Calculated properties

Crystal  Space group  System  Theory  Result
PtPb  P63/mmc  (0001) surface, ending in half a plane of Pt over Pb  r2SCAN  shift of the outer Pt atoms toward the vacuum, relative to the slab midplane -0.40 Å
BaFe2(SeO3)4  P2/c, monoclinic  (10-2) surface plane, a half-occupied layer of Fe termination above Se  r²SCAN+U  shift of the outer Fe atoms toward the vacuum, relative to the slab midplane -1.73 Å
MgB2C2  Cmce  (001) surface, ending in half a plane of Mg over BC3, B6C2 and BC3  r2SCAN  shift of the outer Mg atoms toward the vacuum, relative to the slab midplane -0.15 Å
LaZnSbS  R-3m, rhombohedral  (0001) surface plane, Zn termination above Sb  r²SCAN+rVV10  shift of the outer Zn atoms toward the vacuum, relative to the slab midplane -0.42 Å
YAg2  I4/mmm  (001) surface, ending in Ag over Y  r2SCAN  shift of the outer Ag atoms toward the vacuum, relative to the slab midplane 0.03 Å
BaSrAuO3  C2/m, monoclinic  (001) surface plane, Ba termination above O  r2SCAN  shift of the outer Ba atoms toward the vacuum, relative to the slab midplane -0.17 Å
Ba3Nb5O15  P4/mbm  (101) surface, ending in O (out of NbO2) over Nb (out of NbO2), 2 O (out of NbO2), BaO2, NbO (out of NbO2), BaNbO3 and NbO2  r2SCAN  shift of the outer O atoms toward the vacuum, relative to the slab midplane 0.36 Å
Ti10Si7  P-31m, trigonal  (10-10) surface plane, 2 Si termination above 2 Ti  r2SCAN  shift of the outer Si atoms toward the vacuum, relative to the slab midplane -0.02 Å
Zr5Pb3O  P63/mcm, hexagonal  (0001) surface plane, a half-occupied layer of Zr2O termination above Zr3Pb3  r2SCAN  shift of the outer Zr atoms toward the vacuum, relative to the slab midplane -0.01 Å; shift of the outer O atoms toward the vacuum, relative to the slab midplane -0.78 Å
KYbS2  R-3m, rhombohedral  (0001) surface plane, a half-occupied layer of K termination above S  r2SCAN  shift of the outer K atoms toward the vacuum, relative to the slab midplane -0.33 Å
CsNS2O4F2  P21/c, monoclinic  (001) surface plane, F termination above O  r2SCAN  shift of the outer F atoms toward the vacuum, relative to the slab midplane -0.09 Å
Ti3ZnO  Cmcm, orthorhombic  (130) surface plane, Zn termination above 3 Ti  r2SCAN  shift of the outer Zn atoms toward the vacuum, relative to the slab midplane -0.04 Å
AgCoF3  R-3c, rhombohedral  (11-20) surface plane, 2 F termination above F  r²SCAN+U  shift of the outer F atoms toward the vacuum, relative to the slab midplane -0.28 Å
BaFe2P2  I4/mmm, tetragonal  (103) surface plane, Fe termination above P  r2SCAN  shift of the outer Fe atoms toward the vacuum, relative to the slab midplane -0.27 Å
CsEuS2  R-3m  (10-14) surface, ending in S over CsEu  r²SCAN+rVV10  shift of the outer S atoms toward the vacuum, relative to the slab midplane -0.05 Å
Y3Pd  Pnma, orthorhombic  (001) surface plane, Pd termination above Y  r2SCAN  shift of the outer Pd atoms toward the vacuum, relative to the slab midplane -0.51 Å